With vdW-DF2, we obtain for YAu3 (space group Pmmn) a volume per atom of 23 Å3/atom. Measurements on K2Mo2O7 (P-1) find a static permittivity of 9.8 (ceramic, 298 K, microwave frequency, 94.1% dense, cold sintered at 120 C). Calculations on K₂Mo₂O₇ (space group P1̄, no. 2) with r2SCAN+D4 yield a static relative permittivity of 10.